{"formula": "antiperovskite CInSc3", "sg": "Pm-3m, No. 221", "case": "electrons in the conduction band", "xc": "HSE06 + spin-orbit coupling", "Seebeck coefficient at room temperature and a carrier concentration of 1e+18 cm⁻³ [μV/K]": -33, "Seebeck coefficient at room temperature and a carrier concentration of 1e+19 cm⁻³ [μV/K]": -34, "Seebeck coefficient at room temperature and a carrier concentration of 1e+20 cm⁻³ [μV/K]": -41, "Seebeck coefficient at room temperature and a carrier concentration of 1e+21 cm⁻³ [μV/K]": -31}